DFT results

## MgMnF4 in Cmmm, temperature: 300
Boltzmann equation in PET-OMat, on a structure that the potential relaxed and DFT didn't results
mean LTC at 300 K (phonon Boltzmann equation, machine-learned force field): 9.70 W/m-K
lattice contribution to the thermal conductivity at 300 K, maximum over all directions (Boltzmann transport, machine-learnt potential): 13.05 W/m-K
MLIP-BTE phonon thermal conductivity at 300 K, minimised over all directions: 7.34 W/m-K
MLIP-based Boltzmann-transport lattice thermal conductivity anisotropy (highest/lowest direction) at 300 K: 1.78
isotopically pure mean κL at 300 K (MLIP, BTE): 9.73 W/m-K
average fractional linewidth Γ/ω at T = 300 K from the phonon BTE with an ML potential: 2.33 %

## Ta4N5 in I4/m, #87
r2SCAN+rVV10 results
net magnetic moment μ: 0.00 μ_B/atom

## ZnCl2 in Ibam, #72
r2SCAN+rVV10 results
heat of formation: -1.38 eV atom⁻¹
experiment: ZnCl2 (phase not stated): formation enthalpy = -415.05 kJ/mol (298.15 K)

## V3AlH(311) slab in P42/mnm, #136
r2SCAN meta-GGA results
work function: 4.12 eV